{"formula": "bulk Rh", "sg": "Fm-3m", "case": "etch reaction Rh(s) + Hhfac(g) → Rh(hfac)(g) + 0.5 H2(g)", "xc": "rev-vdW-DF2//r2SCAN+rVV10", "remark": "only r2SCAN+rVV10 has a lab check's verdict; a structure isn't fully relaxed; another spin state is close in energy", "energy of the overall reaction per atom removed [eV]": 3.85}
{"formula": "amorphous-phase Al2O3", "case": "reaction Al-O + H2S → Al-SH + H-O of one molecule with one Al-O bond, one scissile bond of 1.77 Å selected for a low-lying transition state, with 4 O around the target Al and 3 Al around the leaving O, whose other bonds are at 91° and 138° to it", "xc": "r2SCAN on r2SCAN+rVV10 geometries", "remark": "the same calculation in r2SCAN+rVV10 missed its lab check on reaction energies; a learned potential made the glass; other bonds change too; the search is unsure in glasses with a metal; the attacked bond doesn't fully break", "ΔEr with respect to the isolated gas molecule and the empty glass host (exothermic if < 0) [eV]": 0.85}
{"formula": "aniline adsorbed on GaN(0001), with OH on three in four of the top Ga atoms and H2O on the rest", "case": "coverage 0.95 per nm², reacted: C6H8N (with H from the surface, unbound)", "xc": "r2SCAN+rVV10", "remark": "not checked against measurements; the slab has an unscreened polarization field; the surface is metastable, as it has a lower form; other products may be lower", "reactive adsorption energy from the gas (negative if exothermic) [eV]": -0.92}
{"formula": "2×1-reconstructed Si(100) with both atoms of each dimer terminated by one Cl apiece", "case": "reaction Cl* + PH2(tBu) → PH(tBu)* + HCl (PH2(tBu) = (tert-butyl)phosphine), 1.18 nm² supercell", "xc": "r2SCAN+rVV10", "d_P-Si (new bond, product state) [angstrom]": 2.28}
{"formula": "gaseous Mo(allyl)3", "case": "name: tris(allyl)molybdenum", "xc": "ωB97M-V//ωB97X-D3(BJ)", "Mo-centred 4d character of the orbital holding the additional electron in the structurally relaxed anion [%]": 63, "C-centred 2p character of the orbital holding the additional electron in the structurally relaxed anion [%]": 26, "H-centred 1s character of the orbital holding the additional electron in the structurally relaxed anion [%]": 7, "root-mean-square (RMS) radius of the orbital occupied by the extra electron in the geometry-optimized anion [angstrom]": 1.7}
{"formula": "the gas-phase dissociation HfCl3(NMe2) → HfCl2(NMe2) + Cl", "xc": "ωB97M-V//ωB97X-D3(BJ)", "remark": "not checked against measurements", "BDE at 0 K [eV]": 5.31}
{"formula": "surface dissociation step CH3CHCHC* + * → CH2CHCHC* + H* on Al/Rh-terminated RhAl(110)", "xc": "harmonic transition-state theory on RPBE//rev-vdW-DF2", "remark": "the barrier may be far too high, as the path may not begin at the reactant's lowest pose", "log₁₀ of the forward rate constant kf (s⁻¹) at 200 °C": 5.2, "log₁₀ of the forward rate constant kf (s⁻¹) at 300 °C": 6.5, "log₁₀ of the forward rate constant kf (s⁻¹) at 400 °C": 7.5, "log10 of the site-normalized backward rate constant in s⁻¹ at unit coverages, 300 °C": 7.5}
{"formula": "gas-phase ion-pair dissociation e⁻ + CF3CH2CH3 → CH3CHCF3⁺ + H⁻ + e⁻", "case": "parent molecule: 1,1,1-trifluoropropane", "xc": "PBE0-D3(BJ)//ωB97X-D3(BJ)", "remark": "not checked against measurements", "0 K thermochemical threshold energy [eV]": 12.42}
{"formula": "ZnTe", "sg": "F-43m", "case": "Ta on Zn's site", "xc": "HSE06 hybrid DFT", "d_min(Ta–Te), q = +2 [angstrom]": 2.66, "off-centre displacement of the Ta atom at charge +2 [angstrom]": 0.07, "d_min(Ta–Te), q = +1 [angstrom]": 2.71, "off-centre displacement of the Ta atom at charge +1 [angstrom]": 0.06, "d_min(Ta–Te), q = 0 [angstrom]": 2.71, "off-centre displacement of the Ta atom at charge 0 [angstrom]": 0.18}
{"formula": "freestanding ZnO thin film with (10-10) orientation and 6 cation layers derived from the wurtzite structure (P63mc)", "case": "2×1 supercell, 2 HCl adsorbed on each surface per 34 Å² cell", "xc": "r2SCAN+rVV10", "remark": "not checked against measurements", "average bond distance in metal layer 1 counting inward from the surface (mean of top and bottom) [angstrom]": 2.110, "average bond distance in metal layer 2 counting inward from the surface (mean of top and bottom) [angstrom]": 1.970, "average bond distance in metal layer 3 counting inward from the surface (mean of top and bottom) [angstrom]": 1.970}
{"formula": "vanadium–zirconium neutral-atom pair in isolation", "case": "lowest-lying state found, measured from the free-atom dissociation limit", "xc": "scalar-relativistic ωB97M-V", "remark": "not checked against measurements", "interatomic potential at 0.6 Å [eV]": 882.8, "interatomic potential at 0.7 Å [eV]": 521.1, "interatomic potential at 0.8 Å [eV]": 303.4, "interatomic potential at 0.9 Å [eV]": 178.6, "interatomic potential at 1 Å [eV]": 108.4, "interatomic potential at 1.1 Å [eV]": 65.09}
{"formula": "AlCl3 on Si0.5Ge0.5(100)-(2×1):H, one H on every dimer atom", "case": "intact molecule, surface coverage 0.82 nm^-2", "xc": "ωB97M-V//r2SCAN+rVV10", "remark": "not checked against measurements; one random arrangement of the alloy; counts from the monomer, though the vapour can be largely dimers", "adsorption energy, negative when adsorption is favourable [eV]": -0.85}
{"formula": "gas-phase dissociative ionization e⁻ + VCl3(NMe2) → VCl2(NMe2) + Cl⁺ + 2 e⁻", "xc": "B2GP-PLYP-D3(BJ)//ωB97X-D3(BJ)", "remark": "not checked against measurements; spin-contaminated", "0 K thermochemical threshold energy [eV]": 15.78}
{"formula": "the gas-phase dissociation Ge2H6 → GeH2(GeH3) + H", "xc": "ωB97M-V//ωB97X-D3(BJ)", "remark": "not checked against measurements", "BDE at 0 K [eV]": 3.46}
{"formula": "polar orthorhombic (Pca21) Hf0.5Zr0.5O2 with Ga on 6.25% of the cation sites and compensating vacancies on 1.56% of the O sites", "case": "ε_biax = -1%, (001) film, one Hf15Zr15Ga2O63 SQS, monodomain, axes: 1 long, 3 along P (P = 0 in fluorite)", "xc": "r2SCAN+rVV10", "remark": "not checked against measurements", "C11 [GPa]": 381, "C22 [GPa]": 403, "C33 [GPa]": 414, "C23 [GPa]": 143, "C13 [GPa]": 116, "C12 [GPa]": 165}
{"formula": "MoP", "sg": "P-6m2, #187", "case": "freestanding 0.8-nm-thick (0001)-oriented thin film, 5-atomic-layer slab, Mo termination on both surfaces, ordered F overlayer adsorbed on the upper one at a coverage of 5.5 atoms/nm², 300 K, current ∥ [1-100]", "xc": "PBEsol on rescaled r2SCAN geometries", "remark": "not checked against measurements", "Sharvin conductance per unit width [G₀/nm]": 7.46, "ballistic Landauer conductance per cross-sectional area G/A [×10¹⁵ S/m²]": 0.732, "ballistic conductance per area normalized to the bulk value": 1.18, "σ/σ_bulk (same constant τ)": 0.513}
{"formula": "Mo(110) with adsorbed HI", "xc": "RPBE//rev-vdW-DF2", "remark": "the same calculation in rev-vdW-DF2 missed its lab check on binding energies; some starts fell apart, so it may be short-lived", "adsorption free energy in the harmonic approximation at 200 °C and 10 Pa [eV]": 0.78, "adsorption free energy in the harmonic approximation at 300 °C and 10 Pa [eV]": 1.00, "adsorption free energy in the harmonic approximation at 400 °C and 10 Pa [eV]": 1.22}
{"formula": "As substituting for Si at the coincidence interface of C54 TiSi2(001) with Ta-terminated WC-type TaN(0001)", "case": "1.38 nm² per solute atom, 7:19 coincidence of surface unit cells, 4.2° in-plane rotation, strain in TaN of -1.2% and -1.8%, a-axis shortest and c-axis longest", "xc": "r2SCAN meta-GGA", "remark": "this method missed its lab check; an idealized interface, with no sites tried inside the TaN; the host has moments that may be an artifact; the conductor would break within itself first", "Rice-Wang change in work of separation per solute atom, solute on the TiSi2 fracture surface (negative if embrittling) [eV]": -0.48, "ΔW_sep (solute on the TiSi2 fracture surface) [J/m²]": -0.06}
{"formula": "TiZrPb2O6", "sg": "R3m, #160", "case": "Mo substitutional on Ti, atoms exchanged with reservoirs of the pure elements", "xc": "r2SCAN with HSE06 band edges", "remark": "not checked against measurements", "defect formation enthalpy with the Fermi energy at midgap [eV]": 3.27, "ground-state defect charge for EF − EV = Eg/2 [e]": 2}
{"formula": "SiH2(NEt2)2 adsorbed on hydroxylated anatase TiO2(001), with 4.7 terminal OH per nm²", "case": "intact molecule, surface coverage 0.39 nm^-2", "xc": "HSE06-D3//r2SCAN+rVV10", "remark": "not checked against measurements; the real surface's reconstruction is left out; at best metastable, as a reacted form is lower in r2SCAN+rVV10", "adsorption energy, negative when adsorption is favourable [eV]": -1.06}
{"formula": "zinc blende GaN with Zn on 12.5% of the cation sites and compensating vacancies on 4.17% of the N sites", "case": "stress-free, one quasi-random Ga42Zn6N46 cell", "xc": "r2SCAN+rVV10", "remark": "the same calculation in HSE06 missed its lab check", "computed bandgap energy (counting any defect levels) [eV]": 0.82}
{"formula": "a-SiO2 with an OH site density of 4.1 sites/nm²", "case": "reaction [C4H10O3P]* + Mo(cht)(CO)3 → [C4H10O3P]Mo(cht)(CO)2* + CO (Mo(cht)(CO)3 = tricarbonyl(cycloheptatriene)molybdenum) at a full inhibitor layer of butylphosphonic acid (bound by BuPO3H2 + OH* → PC4H10O3* + H2O; 3.4 per nm²), less one molecule per cell,, in-plane cell area 1.45 nm², pressure of the gas 10 Pa", "xc": "transition-state theory on HSE06-D3(BJ)//r2SCAN+rVV10", "remark": "not checked against measurements; an unconfirmed saddle; one patch of a glass that a learned potential made; the separated products may be too high; the slab has a lower form; with estimated vibrations", "log10(r_net / s⁻¹) per site at 150 °C, competing reactions neglected": -8.8, "log10(r_net / s⁻¹) per site at 250 °C, competing reactions neglected": -7.3, "log10(r_net / s⁻¹) per site at 350 °C, competing reactions neglected": -6.2}
{"formula": "GaF3(01-12) surface at a six-coordinate site", "case": "reaction Ga* + 3 F* + Al(CH3)3(g) → Ga vacancy + GaF2(CH3)(g) + AlF(CH3)2(g) at a top Ga atom (originally bonded to 6 F), 2.01 nm² surface cell", "xc": "rev-vdW-DF2//r2SCAN+rVV10", "remark": "r2SCAN+rVV10 missed its lab check on which materials etch", "energy of the overall reaction per atom removed [eV]": 1.99}
{"formula": "β-Ga2O3 (C2/m) with 4.17% Ti occupancy of the Ga sublattice (N_Ti = 1.6×10²¹ cm⁻³)", "case": "periodically repeated neutral dopants, site with 6 O neighbors and point symmetry m, r2SCAN lattice constants of the pristine host, no SOC", "xc": "HSE06 on r2SCAN geometries", "remark": "not checked against measurements; one dopant per cell can't show mixed charge states", "free carriers per dopant in the host bands": 0.00}